alpha-yttrium by vdW-DF2 → μ$_{spin}$(Y) 0.00 Bohr magnetons
Y2Fe14B [P42/mnm] by revPBE+D3 → μ$_{spin}$(Y) 0.22 Bohr magnetons, μ$_{spin}$(Fe) 2.70 Bohr magnetons, μ$_{spin}$(B) 0.15 Bohr magnetons [experiment: ordered moment = 2.4 μB (for Fe, 4.2 K, 16k1 site, neutron diffraction)]